First-principles data

According to HSE06, Al on Hf's site next to Ti on Hf's site in HfO2 (Pca21) (in its lowest form at each charge) (remark: the pair may not be bound; the supercell may bias an open shell's anisotropy; its two charges lie on unlike sites or axes; it may have changed its form; not checked against measurements) has a defect level E(-1/-2) − Ev, (001) biaxial strain of -2% of 4.199 eV.